Calculations on InIr₇ (Fm3̄m) with r2SCAN yield a density of 20.56 g/cm³, an energy above competing phases of 62 meV/atom, a cohesive energy of 6.52 eV/atom and a states at Fermi level of 0.65 per eV per atom.

Calculations on CaCdO₂ (Pnma) (treated as non-magnetic) with r2SCAN yield a density of 5.71 g/cm³ and a cohesive energy of 4.40 eV/atom.

Calculations on F₂₀O₅Te₄W (P1̄) with r2SCAN+rVV10 yield a density of 4.28 g/cm³, an energy above competing phases of 26 meV/atom and a cohesive energy of 3.79 eV/atom.

Calculations on NbNiP (Pnma) with r2SCAN yield a density of 7.86 g/cm³, an energy above competing phases of -28 meV/atom, a cohesive energy of 5.74 eV/atom and a states at Fermi level of 0.17 per eV per atom.

With r2SCAN, we obtain for CuS₈Zr₄ (F4̄3m) a density of 4.02 g/cm³, an energy above competing phases of -4 meV/atom, a cohesive energy of 5.52 eV/atom and a states at Fermi level of 0.28 per eV per atom.

With r2SCAN+rVV10, we obtain for O₇Sr₂Ta₂ (Cmcm) a density of 7.07 g/cm³, an energy above competing phases of -3 meV/atom and a cohesive energy of 7.06 eV/atom.

Calculations on BaSr3 (Pm-3m) with PBEsol yield a density of 3.07 g/cm³, an energy above competing phases of 7 meV/atom and a states at Fermi level of 1.06 per eV per atom.

Calculations on RhGe32Si31 (P-43m) with r2SCAN yield a density of 4.02 g/cm³, an energy above competing phases of 54 meV/atom, a cohesive energy of 4.26 eV/atom and a states at Fermi level of 0.12 per eV per atom.

Calculations on Al₂BeN₄Si (Pc) with r2SCAN yield a density of 3.27 g/cm³, an energy above competing phases of 19 meV/atom and a cohesive energy of 5.85 eV/atom.

With r2SCAN+rVV10, we obtain for calcite-type BGaO₃ (R3̄c) a density of 5.02 g/cm³, an energy above competing phases of -40 meV/atom and a cohesive energy of 5.98 eV/atom.

With r2SCAN+rVV10, we obtain for Cu2Ga2Te3Se (C2) a density of 5.93 g/cm³, an energy above competing phases of 12 meV/atom and a cohesive energy of 3.44 eV/atom.

With rev-vdW-DF2, we obtain for Si24OSe47 (P1) a density of 3.67 g/cm³ and an energy above competing phases of 30 meV/atom.

Calculations on Hf9W4Co (P63/mmc) with r2SCAN yield a density of 14.52 g/cm³, an energy above competing phases of 16 meV/atom, a cohesive energy of 6.82 eV/atom and a states at Fermi level of 0.93 per eV per atom.

Calculations on B₂MoV (Amm2) with r2SCAN yield a density of 7.25 g/cm³, an energy above competing phases of -10 meV/atom, a cohesive energy of 6.41 eV/atom and a states at Fermi level of 0.44 per eV per atom.

Calculations on Ni2Te (P-3m1) with r2SCAN+rVV10 yield a density of 7.98 g/cm³, an energy above competing phases of 18 meV/atom, a cohesive energy of 4.20 eV/atom and a states at Fermi level of 0.61 per eV per atom.

With r2SCAN, we obtain for SZr₃ (Cmcm) a density of 6.49 g/cm³, an energy above competing phases of 28 meV/atom, a cohesive energy of 5.92 eV/atom and a states at Fermi level of 0.50 per eV per atom.

With r2SCAN+U, we obtain for MnO₈Pd₂Zn₂ (C2/m) a density of 6.16 g/cm³ and an energy above competing phases of 31 meV/atom.

With r2SCAN, we obtain for CHf₆O₂ (P3̄1m) a density of 13.22 g/cm³, an energy above competing phases of 90 meV/atom, a cohesive energy of 7.18 eV/atom and a states at Fermi level of 0.72 per eV per atom.

Calculations on AcBi₃S₆ (P2₁/m) with r2SCAN yield a density of 6.52 g/cm³, an energy above competing phases of 41 meV/atom and a cohesive energy of 3.72 eV/atom.

With r2SCAN, we obtain for KNbNd₂O₆ (C2/m) a density of 5.66 g/cm³ and an energy above competing phases of -28 meV/atom.

With r2SCAN, we obtain for Mg2BN2Br (C2/c) a density of 3.00 g/cm³, an energy above competing phases of 6 meV/atom and a cohesive energy of 4.69 eV/atom. Experimentally, Mg2BN2Br (monoclinic) has a density of 3.004 g/cm³ (powder, X-ray density).

With r2SCAN, we obtain for O₄₈Pb₁₆PtTi₃Zr₁₂ (P1) a density of 8.09 g/cm³, an energy above competing phases of 36 meV/atom and a cohesive energy of 5.93 eV/atom.

Calculations on CaZr4Te2Se6 (C2/m) with r2SCAN yield a density of 5.13 g/cm³, an energy above competing phases of 18 meV/atom, a cohesive energy of 4.99 eV/atom and a states at Fermi level of 0.37 per eV per atom.

With r2SCAN+rVV10, we obtain for CuPt-ordered AsGa₂P a density of 4.79 g/cm³, an energy above competing phases of 10 meV/atom and a cohesive energy of 3.64 eV/atom.

Calculations on Ca₈Fe₈La₈O₄₈RhSn₇ (P1) with r2SCAN+U yield a density of 6.02 g/cm³ and an energy above competing phases of 31 meV/atom.

With r2SCAN, we obtain for Zr8In4N5 (P3m1) (no spin) a density of 7.25 g/cm³, a cohesive energy of 5.82 eV/atom and a states at Fermi level of 0.355 per eV per atom.

With r2SCAN, we obtain for AgInTe2 (I-42d) a density of 5.82 g/cm³, an energy above competing phases of -43 meV/atom and a cohesive energy of 2.83 eV/atom. Experiment gives AgInTe2 (I-42d) a density of 6.12 g/cm³ (chalcopyrite, X-ray) and a cohesive energy of 2.68 eV per atom (mass spectrometry).

With r2SCAN, we obtain for Sc2ZrTi2N6 (Cmcm) a density of 5.06 g/cm³, an energy above competing phases of 46 meV/atom and a cohesive energy of 6.57 eV/atom.

With r2SCAN, we obtain for AlFe₅Pt₆ (Cmmm) a density of 14.62 g/cm³, an energy above competing phases of 6 meV/atom, a cohesive energy of 5.55 eV/atom and a states at Fermi level of 0.53 per eV per atom.

With r2SCAN+rVV10, we obtain for 2H-Se₂W a density of 9.15 g/cm³, an energy above competing phases of -614 meV/atom and a cohesive energy of 5.21 eV/atom. In the lab, it shows a density of 9.2 g/cm³ and a cohesive energy of 5.13 eV per atom (heats of formation).

Calculations on MAX-phase CGaZr₂ with revTPSS yield a density of 6.53 g/cm³ and a states at Fermi level of 0.33 per eV per atom.

With r2SCAN, we obtain for InN₂Y (Pmma) a density of 6.04 g/cm³, an energy above competing phases of 109 meV/atom and a cohesive energy of 4.94 eV/atom.